Calculated properties

In2Na4PSb [Amm2], in the unit cell of Na4Ag2PSb by r2SCAN+SOC => calculated band gap 0.00 eV
C2Hf3 [P-3m1], in the unit cell of Sc3C2 by PET-MAD-S 1.6 (machine-learned potential) (remark: doubtful: it relaxed to a cell whose proportions differ from the given one's by over 8%) => lowest optical phonon at the zone centre (negative if imaginary) 95.77 cm⁻¹
Au2GeS4Zn [I-42m], in the unit cell of Ag2ZnGeS4 by PET-MAD-S 1.6 (machine-learned potential) => lowest optical phonon at the zone centre (negative if imaginary) -64.02 cm⁻¹
CuF6LiSr [P312], +0.75% strain applied along the [1-100] axis by SevenNet-0 (machine-learned potential) => energy relative to the unstrained cell 0.088 meV/atom, uniaxial stress, positive in tension 0.269 GPa